Simulation summary

[HSE06] wurtzite ZnO (P63mc), Cu on Zn's site next to a vacancy of Zn, charge +1, spin 2, about C1 symmetry, nucleus: Zn with 4 O at 1.94 to 2.01 Å, 4.55 Å from the atom with the most spin (remark: the ground state is unsure; sensitive to the k-mesh; the isotropic part lacks core polarization): isotropic part of the zinc-67 hyperfine coupling = -5.08 MHz, Zn-67 anisotropic HFCC A_dip (A∥ = A_iso + 2A_dip) = -0.49 MHz
[HSE06] IGZO (P2/m), pair made of antisite zinc on the gallium sublattice and antisite zinc on the gallium sublattice (ZnGa–ZnGa), Ga and Zn ordered in rows, charge 0, spin 1, about C2h symmetry, nucleus: Zn with 5 O at 1.96 to 2.20 Å, 2.04 Å from the atom with the most spin, mean of 4 alike (remark: the isotropic part lacks core polarization): isotropic part of the zinc-67 hyperfine coupling = -6.82 MHz, Zn-67 anisotropic HFCC A_dip (A∥ = A_iso + 2A_dip) = -0.35 MHz